First-principles data

Compound & Space group & Functional & Remark & Magnetic moment per atom [μ_B/atom] \\
\hline
KLa2NbO6 & P21/c, #14 & r²SCANh & - & 0.0 \\
BaMo2O6Sn & R3m, #160 & r2SCAN meta-GGA & the magnetic order is undecided & 0.1 \\
CuK2P & P3121, #152 & HSE06 hybrid DFT & - & 0.0 \\
Na5Pb4Pd3 & P-62m, #189 & r2SCAN meta-GGA & - & 0.0 \\
CrO6V2 & Pc, #7 & r2SCAN meta-GGA & - & 0.4 \\
Al2H8Mg & Immm, #71 & r2SCAN meta-GGA & - & 0.0 \\
CuF6Ta & I4/m, #87 & r2SCAN meta-GGA & - & 0.0 \\
ClCsI & I4/mmm, #139 & r2SCAN meta-GGA & - & 0.0 \\
AlB2Cr2 & Pmmn, #59 & DFT (PBE) & - & 0.0 \\
KO8P2Ta & R-3, #148 & r2SCAN meta-GGA & - & 0.0 \\
YRh(BO3)2 & R-3 & r²SCAN+rVV10 & - & 0.0 \\
Hg3S10Sr7 & Pm, #6 & r2SCAN meta-GGA & - & 0.0 \\
CuKS4Y2 & C2/m, #12 & r2SCAN meta-GGA & - & 0.0 \\
Cu2LiPS4 & Pmn21, #31 & r²SCANh & - & 0.0 \\
CuGaHf2Sb2 & P-4m2, #115 & r2SCAN meta-GGA & - & 0.0 \\
CsAuTe2 & Cmcm & HSE06 hybrid DFT & - & 0.0 \\